Calculated properties

With rev-vdW-DF2, we obtain for CHCHCCHC/CoSi2(110) with mixed Co/Si termination a d_min(C–Si), adsorbate C to surface Si of 1.87 Å, a d_min(C–Co), adsorbate C to surface Co of 1.90 Å, a maximum C-C bond length within the adsorbate of 1.46 Å and a maximum C–H bond distance in the adsorbate of 1.10 Å.